Q: What does r²SCAN+rVV10 give for a neutral In atom on Ga's site in clean GaN(0001)-2×2 with Ga adatoms, strained by −3.0% in its plane (0.99 nm² slab cell) (remark: this method missed its lab check)?
A: The segregation energy from the fifth atomic layer to an adatom's place (negative if favourable) is -1.72 eV, the segregation energy from the fifth atomic layer to the top atomic layer (a site that bears an adatom) (negative if favourable) is -0.93 eV, the segregation energy from the fifth atomic layer to the top atomic layer (a threefold site) (negative if favourable) is -0.76 eV and the segregation energy from the fifth to the third atomic layer (negative if favorable) is -0.04 eV.

Q: What does ωB97M-V/SMD//B3LYP-D4 give for the aqueous cleavage of the Si-O bond of Si(OH)2-O in the ring Si(OH)2O(Si(OH)2O)3 (a cluster model of SiO2) by H3PO4 (with 3 extra explicit water molecules and 1 M etchant, via an associative route) (remark: this method missed its lab check)?
A: The G_rel of the reactant complex (RC) at 25 °C, with the infinitely separated reactants set to zero is -7.0 kJ mol⁻¹, the Gibbs free energy change at 25 °C from the separated reactants to transition state 1 (Si-O bond-forming step) is 47.0 kJ mol⁻¹, the relative Gibbs energy of the intermediate adduct (25 °C, separated reactants taken as zero) is 43.6 kJ mol⁻¹, the relative Gibbs energy of TS2 (Si-O cleavage and H transfer, 25 °C, separated reactants = 0) is 56.9 kJ mol⁻¹ and the free energy of the product complex with respect to the isolated reactants at 25 °C is 12.0 kJ mol⁻¹.

Q: What does DFT-r2SCAN give for bare CsCl-type OsSi(110) with an atomically flat surface (minimal surface repeat unit)?
A: The first interlayer spacing relaxation (negative if contracted) is -0.5 %.

Q: What does r²SCAN+rVV10//rev-vdW-DF2 give for atomic H adsorbed on Mo(110) precovered with 9.1 O per nm² (1.75 nm² cell) (remark: the same calculation in rev-vdW-DF2 missed its lab check on clean surfaces)?
A: The reaction energy of formation from gaseous H2 is -0.66 eV.

Q: What does transition-state theory on rev-vdW-DF2//r²SCAN+rVV10 give for the reaction O-H* + Ru(EtCp)2 → O-Ru(EtCp)* + EtCpH (Ru(EtCp)2 = bis(ethylcyclopentadienyl)ruthenium) at a full inhibitor layer of acetic acid (bound by AcOH + OH* → C2H3O2* + H2O; 6.7 per nm²), less one molecule per cell, on amorphous HfO2 with 6.7 OH per nm² (1.19 nm² cell, gas at 10 Pa) (remark: not checked against measurements; a surface atom is drawn up, over an unknown barrier; an unconfirmed saddle; one patch of a glass that a learned potential made; other bonds change too; with estimated vibrations)?
A: The log10(r_net / s⁻¹) per site at 150 °C, competing reactions neglected is -25.9, the log10(r_net / s⁻¹) per site at 250 °C, competing reactions neglected is -21.2 and the log10(r_net / s⁻¹) per site at 350 °C, competing reactions neglected is -18.0.

Q: What does r²SCAN ΔSCF on r²SCAN+rVV10 geometries give for a Cl atom (in Cl4Ta; bonded to Ta, and to 2 Ru of the surface) of reacted TaCl5 (split into Cl4Ta (on Al and Ru) and Cl (on Al and Ru)) on RuAl(110) (clean surface) (1.00 nm⁻² coverage) (remark: its lab check passed, but had no case like this; other products may be lower)?
A: The Cl 2p3/2 binding energy (referenced to the Fermi level, calibrated to one measured line) is 198.71 eV.

Task: estimate the DD-RSH-CAM result for Hf-site Sb (SbHf) in orthorhombic HZO [Cmmm] (remark: this method missed its lab check).
Answer: ε(+/-) − Ev 4.32 eV and Ec − ε(+/-) 2.14 eV

Q: What does r²SCAN-D4//ωB97X-D3(BJ) give for the gas-phase ion-pair formation e⁻ + B(CH2SiMe3)Cl2 → B(CH2SiMe3)Cl⁺ + Cl⁻ + e⁻ (remark: not checked against measurements)?
A: The reaction threshold energy from thermochemistry at 0 K is 7.66 eV.

Q: What does r²SCAN + Boltzmann transport with a constant mean free path give for SrZn5 [Pnma] (r2SCAN structure, axes b < c < a) (remark: not checked against measurements)?
A: The transverse orbital magnetoresistance Δρ/ρ at Bλ = 100 T nm (averaged over three axes) is 5.4 %, the transverse orbital magnetoresistance Δρ/ρ at Bλ = 1000 T nm (averaged over three axes) is 94 %, the longitudinal orbital MR ratio [ρ(B) − ρ(0)]/ρ(0) at Bℓ = 100 T nm, three-axis mean is 3.0 % and the longitudinal orbital MR ratio [ρ(B) − ρ(0)]/ρ(0) at Bℓ = 1000 T nm, three-axis mean is 38 %.

Task: estimate the PBE0-D3(BJ) on r²SCAN+rVV10 geometries result for one HF molecule in amorphous BN with sp² bonding (remark: not checked against measurements; the glass is a bond-switching model; for the intact gas, which may also react with the glass).
Answer: insertion energy at the most favorable site (from the gas phase, negative when bound, median across 5 cells) -0.53 eV

Task: estimate the harmonic transition-state theory on r²SCAN+rVV10//rev-vdW-DF2 result for amidinate ligand loss Al(Me-amd)(C2H5)2* → Al(C2H5)2* + Me-amd* on mixed Al/Ni-terminated NiAl(110) (Me-amd: N,N'-dimethylacetamidinate) (remark: the same calculation in rev-vdW-DF2 missed its lab check on barriers).
Answer: log10 kf(200 °C) in s⁻¹ 10.1, log10 kf(300 °C) in s⁻¹ 10.6, log10 kf(400 °C) in s⁻¹ 11.0, log₁₀(k_−1/s⁻¹), reverse step, per site with θ = 1 for each reacting adsorbate, T = 300 °C 8.9 and base-10 logarithm of the reactive sticking coefficient at 300 °C 0.0

Q: What does LAK on r²SCAN geometries give for an O atom (bonded to 1 In, 1 Ga and 1 Zn; to 2 In and 1 Ga without the defect; 2.52 Å from the defect) at an O vacancy (charge +2; the missing O was bonded to 1 In and 3 Zn; nearest metals Zn at 1.9 Å, Zn at 2.1 Å, In at 2.6 Å, Zn at 2.9 Å and Ga at 3.3 Å) in non-crystalline InGaZnO4 formed by cooling at 270 kelvin per picosecond (remark: such values missed their lab check; a learned potential made the glass; includes a lasting rearrangement of the glass; the sign means little, as η is near 1)?
A: The nuclear quadrupole coupling constant C_Q of ¹⁷O is 4.83 MHz.

Task: estimate the HSE06-D3//r²SCAN+rVV10 result for H2S adsorbed on amorphous Si3N4 with 4.3 F and 4.3 NH per nm² (coverage 0.86 per nm², intact) (remark: not checked against measurements; one small patch, and a learned potential made the glass; the surface is metastable, as it has a lower form).
Answer: energy of adsorption, negative when adsorption is favorable -0.49 eV

Task: estimate the r²SCAN+rVV10 result for a gain peak (mostly the Si-H stretch of SiH bonded to Ge and two Si) in the infrared difference spectrum (after less before, reacting groups only, field normal to the surface, 20 cm-1 line width) of the step SiH3CH3(g) → SiH2CH3* + H* (at the two atoms of one dimer (bare Si and bare Ge)) on bare Si(001)-2×1 (lateral cell size 2.4 nm²) (remark: the product may have lower forms).
Answer: wave number (harmonic) 2159 cm⁻¹

Task: estimate the r²SCAN+rVV10 result for ZnMe2 adsorbed on bare cubic TaN(100), distorted (adsorbed without dissociation, 0.65/nm²) (remark: the thin slab distorts; the surface is metastable, as it has a lower form).
Answer: shortest C_ads–Ta_surf bond distance 2.70 Å, shortest H_ads–Ta_surf bond distance 2.22 Å, shortest Zn_ads–N_surf bond distance 2.02 Å, largest Zn-C bond length change upon adsorption 0.088 Å and largest C-H bond length change upon adsorption 0.016 Å

Task: estimate the RPBE//r²SCAN+rVV10 result for the reaction ethanedithiol → C2H5S2* + H* (by S-H scission, with the H going to the surface's N; ethanedithiol = 1,2-ethanedithiol) on clean (100)-oriented TiN surface (lateral cell area: 1.16 nm²) (remark: r2SCAN+rVV10 missed its lab check on barriers; its electronic state is in doubt).
Answer: activation energy Ea referenced to the adsorbed state 0.21 eV

Task: estimate the r²SCAN+rVV10 result for one Xe atom in hydrogenated amorphous silicon-carbon alloy (a-SiC:H) with 42 at.% H (model composition Si40C44H60) (most stable site in a single supercell, center 2.87 Å from the nearest unperturbed host atom, shortest guest–host distance d(Xe–H) = 2.90 Å, static) (remark: the glass is a bond-switching model).
Answer: harmonic wavenumber ν̃ of the highest-frequency guest mode in a rigid glass matrix 60 cm⁻¹, rigid-host harmonic frequency ω of guest mode 2 (in descending order of frequency) 50 cm⁻¹ and rigid-host harmonic frequency ω of guest mode 3 (in descending order of frequency) 40 cm⁻¹

Q: What does r²SCAN + Boltzmann transport with a constant relaxation time give for orthorhombic CaIrSn2 [Cmcm] (at the r2SCAN equilibrium geometry, lattice constants ordered a < c < b) (remark: this method missed its lab check on Hall coefficients for a constant mean free path)?
A: The initial slope dρ_H/dB of the ordinary Hall resistivity for B ∥ a at 295 K (negative if electron-like) is 4.89 ×10⁻¹⁰ m³/C, the weak-field ordinary Hall coefficient at 295 K with the magnetic field along the b axis is 5.43 ×10⁻¹⁰ m³/C, the ordinary Hall coefficient R0 in the low-field limit (T = 295 K, H ∥ c, negative for electrons) is 3.40 ×10⁻¹⁰ m³/C and the ordinary RH at 295 K (low-field limit, directional average, negative if electron-like) is 4.57 ×10⁻¹⁰ m³/C.

Q: What does r²SCAN+rVV10 give for Al0.67Sc0.33N (wurtzite), Y content 8.33% of cation sites ((0001) film, -3% epitaxial strain, one Al28Sc16Y4N48 SQS supercell)?
A: The average Born effective charge of Al perpendicular to the c axis is 2.64 e, the average Born effective charge of Al along the c axis is 2.71 e, the average Born effective charge of Sc perpendicular to the c axis is 3.06 e, the average Born effective charge of Sc along the c axis is 3.20 e, the average Born effective charge of Y perpendicular to the c axis is 3.28 e and the average Born effective charge of Y along the c axis is 3.35 e.

Task: estimate the RPBE//rev-vdW-DF2 result for the reaction 1/4 CoSi(s) + SiHCl3(g) → 1/4 CoSi2(s) + 3/4 SiCl4(g) + 1/2 H2(g) (remark: not checked against measurements).
Answer: reaction energy from total electronic energies 0.04 eV, ΔG at 200 °C with each gas at 1 bar -0.03 eV, ΔG at 300 °C with each gas at 1 bar -0.04 eV and ΔG at 400 °C with each gas at 1 bar -0.05 eV

Q: What does DFT-r2SCAN give for an O atom (bonded to 1 In, 1 Ga and 2 Zn; 3.09 Å from the defect) at an O vacancy (charge +2; the missing O was bonded to 2 In and 2 Zn; nearest metals In at 2.4 Å, Zn at 2.5 Å, Zn at 2.5 Å, In at 2.7 Å and Zn at 3.0 Å) in amorphous In-Ga-Zn oxide (In:Ga:Zn = 5:1:3) (remark: such values missed their lab check; a learned potential made the glass)?
A: The nuclear quadrupole coupling constant C_Q of ¹⁷O is 2.62 MHz and the electric field gradient asymmetry parameter is 0.75.

Q: What does DFT-r2SCAN give for an O atom (bonded to 4 In; 2.41 Å from the defect) at an O vacancy (charge +2; the missing O was bonded to 3 In and 1 Zn; nearest metals In at 2.2 Å, In at 2.2 Å, In at 2.4 Å, Zn at 2.9 Å and In at 3.6 Å) in amorphous In-Ga-Zn-O (In:Ga:Zn = 2:1:1) (remark: such values missed their lab check; a learned potential made the glass; includes a lasting rearrangement of the glass)?
A: The nuclear quadrupole coupling constant C_Q of ¹⁷O is 3.95 MHz and the electric field gradient asymmetry parameter is 0.68.

Task: estimate the PBE0-D3(BJ)//ωB97X-D3(BJ) result for an intermediate formed when RhCl3 undergoes gas-phase ligand exchange with BH3 to yield RhHCl2 and BH2Cl (singlet, both breaking and forming bonds present) (remark: not checked against measurements; a ground state's spin is unsure).
Answer: relative enthalpy ΔH at 298 K (isolated reactants taken as zero) -145.1 kJ mol⁻¹

Q: What does r²SCAN+rVV10 give for the NbN/Zn0.67Mg0.33O/NbN stack in short circuit ((0001)-oriented wurtzite film, N-terminated (111) electrodes) (tFE = 8 cation layers, ordered alloy (minority-cation zigzag chains), B1-NbN strained to match the FE, single domain, abrupt electrode/FE interfaces) (remark: not checked against measurements)?
A: The lower principal epitaxial strain of the electrode on the film (tensile positive) is 4.0 % and the max. principal electrode strain for lattice matching to the film (tensile > 0) is 4.0 %.